First-principles data

MgZr2Mo (space group P4/mmm), +1.5% uniaxial strain along [001] | PBEsol | electronic density of states near the Fermi level (within about 0.2 eV): 0.974 states/eV per atom | average band velocity magnitude at EF: 3.146 10⁵ m/s | ΔE vs. the undeformed cell: 0.733 meV atom⁻¹ | uniaxial stress (+ tensile, − compressive): 0.705 GPa
Mn7Ni (space group Pmmm), +4.5% biaxial strain in the (001) plane | PBEsol (remark: doubtful) | electronic density of states near the Fermi level (within about 0.2 eV): 1.284 states/eV per atom | degree of spin polarisation around EF: 3.87 % | maximum site-projected spin moment: 2.018 μ_B | ΔE vs. the undeformed cell: 26.40 meV atom⁻¹ | mean in-plane normal stress in the tension-positive convention: 8.271 GPa
GaHf₄N₂Ni (space group P6̄m2, #187), fixed Hf₄ZnGaN₂ cell | mBEEF (remark: doubtful: the cell isn't fully relaxed) | electronic density of states near the Fermi level (within about 0.2 eV): 0.563 states/eV per atom
PuRh₃ (space group Pm3̄m, #221), +3.6% (111) biaxial strain | HSE06 (remark: doubtful: the cells may be in different spin or electronic states, so their differences needn't come from the stated change) | electronic density of states near the Fermi level (within about 0.2 eV): 0.859 states/eV per atom | average band velocity magnitude at EF: 3.859 10⁵ m/s | ΔE vs. the undeformed cell: -31.35 meV atom⁻¹ | mean in-plane normal stress in the tension-positive convention: 11.91 GPa
WC-type TeZr | OFR2 | electronic density of states near the Fermi level (within about 0.2 eV): 0.152 states/eV per atom | average band velocity magnitude at EF: 2.701 10⁵ m/s
Fe₅Ta₄Ti (space group P4/mmm, #123), -2.4% (001) biaxial strain | PBEsol+SOC | electronic density of states near the Fermi level (within about 0.2 eV): 0.819 states/eV per atom | maximum site-projected spin moment: 1.018 μ_B | largest magnitude of the atomic orbital moment μL: 0.039 μ_B
CrIr₂ (space group Cm, #8) | LDA | electronic density of states near the Fermi level (within about 0.2 eV): 0.818 states/eV per atom
CoPtSi (space group P4/nmm, #129), -2.25% [001] uniaxial strain | TASK | electronic density of states near the Fermi level (within about 0.2 eV): 0.624 states/eV per atom
Fe4InGaN2 (space group P-6m2) | HSE06 | electronic density of states near the Fermi level (within about 0.2 eV): 0.335 states/eV per atom | degree of spin polarisation around EF: -54.67 % | maximum site-projected spin moment: 3.578 μ_B
CoCuRu₂W₄ (space group Amm2, #38) | rev-vdW-DF2 | electronic density of states near the Fermi level (within about 0.2 eV): 0.725 states/eV per atom
SiTi₅ (space group Cmmm, #65), at p = 5 GPa | PBEsol (remark: doubtful: it relaxed to a cell whose proportions differ from the given one's by over 8%) | electronic density of states near the Fermi level (within about 0.2 eV): 1.285 states/eV per atom
C₅MoSn₄ (space group P3m1, #156) | BEEF-vdW | electronic density of states near the Fermi level (within about 0.2 eV): 0.319 states/eV per atom
Co₆NiRu (space group P4/mmm, #123) | HSE12s (remark: doubtful: the cell isn't fully relaxed) | electronic density of states near the Fermi level (within about 0.2 eV): 0.314 states/eV per atom | degree of spin polarisation around EF: -48.03 % | maximum site-projected spin moment: 2.447 μ_B
Au₃O₆P (space group Cmmm, #65) | PBEsol (remark: doubtful) | electronic density of states near the Fermi level (within about 0.2 eV): 0.239 states/eV per atom
Ag3Ge (space group P63/mmc) | LDA | electronic density of states near the Fermi level (within about 0.2 eV): 0.289 states/eV per atom
Ag₃Co₃CuRh (space group P4̄m2, #115) | BEEF-vdW | electronic density of states near the Fermi level (within about 0.2 eV): 1.095 states/eV per atom | degree of spin polarisation around EF: -69.63 % | maximum site-projected spin moment: 1.795 μ_B
Fe2Pt (space group P-3m1), at 20 GPa | HSE06 | electronic density of states near the Fermi level (within about 0.2 eV): 0.379 states/eV per atom | degree of spin polarisation around EF: -41.82 % | maximum site-projected spin moment: 3.373 μ_B
Ni₃Si (space group Fm3̄m, #225) | LDA | electronic density of states near the Fermi level (within about 0.2 eV): 0.625 states/eV per atom | average band velocity magnitude at EF: 4.755 10⁵ m/s
Co₅Ir (space group P6̄2m, #189) | HSE06 (remark: doubtful: it relaxed to a cell whose proportions differ from the given one's by over 8%) | electronic density of states near the Fermi level (within about 0.2 eV): 0.448 states/eV per atom | degree of spin polarisation around EF: -45.41 % | maximum site-projected spin moment: 2.123 μ_B
Fe₅Pb (space group P4/mmm, #123) | AM05 | electronic density of states near the Fermi level (within about 0.2 eV): 0.866 states/eV per atom | degree of spin polarisation around EF: -51.30 % | maximum site-projected spin moment: 2.634 μ_B
La2Co2Ge (space group R-3m) | LDA | electronic density of states near the Fermi level (within about 0.2 eV): 1.131 states/eV per atom
Cu₂Si₂Zn (space group C2/m, #12) | r2SCAN | electronic density of states near the Fermi level (within about 0.2 eV): 0.281 states/eV per atom
FeAuPdMn (space group I-4m2) | r2SCAN | electronic density of states near the Fermi level (within about 0.2 eV): 0.478 states/eV per atom | average band velocity magnitude at EF: 4.389 10⁵ m/s | degree of spin polarisation around EF: 25.05 % | maximum site-projected spin moment: 3.874 μ_B
PdAu (space group R-3m) | r2SCAN | electronic density of states near the Fermi level (within about 0.2 eV): 0.623 states/eV per atom | average band velocity magnitude at EF: 5.223 10⁵ m/s
SeTeTi₂ (space group P6̄m2, #187) | r2SCAN | electronic density of states near the Fermi level (within about 0.2 eV): 0.655 states/eV per atom | average band velocity magnitude at EF: 2.021 10⁵ m/s
Y2ZrO2 (space group I4/mmm), on the lattice of La2ZrO2 | MS1 | electronic density of states near the Fermi level (within about 0.2 eV): 0.887 states/eV per atom
Pt3Pd4Sn (space group C2/m) | HSE12s | electronic density of states near the Fermi level (within about 0.2 eV): 0.612 states/eV per atom
Al₂Mn (space group P4/mmm, #123) | r2SCAN+SOC | electronic density of states near the Fermi level (within about 0.2 eV): 0.447 states/eV per atom | maximum site-projected spin moment: 2.232 μ_B | largest magnitude of the atomic orbital moment μL: 0.005 μ_B
VNi2Sn (space group P21/m) | PBEsol | electronic density of states near the Fermi level (within about 0.2 eV): 0.748 states/eV per atom
Ca2Ru2Zn (space group Immm) | r2SCAN | electronic density of states near the Fermi level (within about 0.2 eV): 0.355 states/eV per atom
Cu₅Pt₃ (space group Cmmm, #65) | r2SCAN (remark: doubtful) | electronic density of states near the Fermi level (within about 0.2 eV): 0.513 states/eV per atom
B₄C₄La (space group P6̄m2, #187) | MS2 | electronic density of states near the Fermi level (within about 0.2 eV): 0.407 states/eV per atom